{"compound": "NiSeO2", "space_group": "P1", "method": "r2SCAN+U", "rms displacement at 298 K (Ni, a) [Å]": 0.111, "rms displacement at 298 K (Ni, b) [Å]": 0.097, "rms displacement at 298 K (Ni, c) [Å]": 0.088, "rms displacement at 298 K (Se, a) [Å]": 0.096, "rms displacement at 298 K (Se, b) [Å]": 0.104, "rms displacement at 298 K (Se, c) [Å]": 0.092}
{"compound": "Bi2Ge2Te5", "space_group": "R3m", "system": "holes", "method": "HSE06 + spin-orbit coupling", "Seebeck coefficient at 300 K (doping 1e+21 per cm³) [μV/K]": 8}
{"compound": "double perovskite Ba2MgMoO6", "system": "substitutional N impurity at the O site", "method": "r2SCAN with HSE06 band edges", "remark": "further charges may be stable", "transition level above valence band (+3/+2) [eV]": 0.71, "transition level above valence band (+2/-1) [eV]": 1.56, "transition level below conduction band (+2/-1) [eV]": 1.89}
{"compound": "TiC2N6H12F6", "space_group": "C2/m", "method": "r2SCAN+rVV10", "rms displacement at 298 K (Ti, a) [Å]": 0.125, "rms displacement at 298 K (Ti, b) [Å]": 0.130, "rms displacement at 298 K (Ti, c) [Å]": 0.153, "rms displacement at 298 K (C, a) [Å]": 0.146, "rms displacement at 298 K (C, b) [Å]": 0.146, "rms displacement at 298 K (C, c) [Å]": 0.157}